First-principles data

Calculations on Ca<sub>3</sub>MoO<sub>6</sub> in C2/m with GGA-PBEsol (remark: without LO-TO splitting) yield a maximum zone-center phonon frequency (no LO-TO splitting) of 778 cm-1.
Calculations on GeN<sub>3</sub>Cl in P2<sub>1</sub>/m with GGA-PBEsol (remark: doubtful) yield an electron effective mass of 1.36 m_e.
Calculations on Ti3SSe5 in P3m1 with optPBE-vdW yield a ΔE<sub>f</sub> of -1.21 eV/atom.
Calculations on HfNbZnIn in P4mm with HSE06 hybrid DFT yield an elastic Debye temperature θ<sub>D</sub> of 311.1 K.
With r2SCAN meta-GGA, we obtain for ordered In<sub>0.25</sub>Al<sub>0.75</sub>As<sub>0.75</sub>Sb<sub>0.25</sub> in P3m1 a lowest optical-branch frequency at the BZ center (negative for an imaginary mode) of 44.34 cm-1, an average κ<sub>L</sub> at 300 K of 25.18 W/(m·K), a phonon thermal conductivity perpendicular to the c-axis at 300 K of 30.16 W/(m·K), a phonon thermal conductivity along the c-axis at 300 K of 15.22 W/(m·K) and a mean κ<sub>lat</sub> of the monoisotopic crystal at T = 300 K of 25.36 W/(m·K).
With r2SCAN meta-GGA, we obtain for Ta<sub>3</sub>In<sub>3</sub>Al<sub>2</sub> in P-62m a DOS within ~0.2 eV of E<sub>F</sub> of 0.455 states/eV per atom.
With HSE06 hybrid DFT, we obtain for hexagonal Ni<sub>3</sub>Sn (+2.4% uniaxial strain along [1-100], other dimensions held) (remark: without LO-TO splitting) a maximum zone-center phonon frequency (no LO-TO splitting) of 255 cm-1.
With HSE06 hybrid DFT, we obtain for InGa<sub>5</sub>BSb<sub>7</sub> in R3m an average volume per atom of 28.2 Å³/atom.
With PBEsol+D3, we obtain for CuAlTe2 in I-42d (-0.8% biaxial strain in the (001) plane) an average volume per atom of 26.4 Å³/atom.
With HISS+SOC, we obtain for TiVNb<sub>6</sub> in P4/mmm a theoretical energy band gap of 0.00 eV.
Calculations on Cu2HOCl in P4mm with GW (G0W0 from HSE06) yield a theoretical energy band gap of 2.12 eV.
Calculations on Zn<sub>2</sub>Si in Fm-3m (+2% biaxial strain in the (001) plane) with OFR2 yield an average volume per atom of 16.5 Å³/atom.
With optB88-vdW, we obtain for TiVS2Te2 in P-6m2 a DOS within ~0.2 eV of E<sub>F</sub> of 0.819 states/eV per atom, a spin polarization near E<sub>F</sub> of 27.49 % and a largest single-site spin moment (m<sub>max</sub>) of 0.822 Bohr magnetons.
With r2SCAN meta-GGA, we obtain for KHg2InSe4 in I222 (remark: without LO-TO splitting) a maximum zone-center phonon frequency (no LO-TO splitting) of 240 cm-1.
Calculations on Rh<sub>2</sub>PtGa in P4/mmm with GGA-PBEsol yield an elastic Debye temperature θ<sub>D</sub> of 346.8 K.
With HSE06 hybrid DFT, we obtain for ordered PbSnSeTe<sub>0.5</sub>S<sub>0.5</sub> in Cm (+0.8% uniaxial strain along [010]) a maximum first-shell Te–neighbour separation r<sub>max</sub> of 3.325 angstrom and an average strain perpendicular to the loading direction of -0.291 %.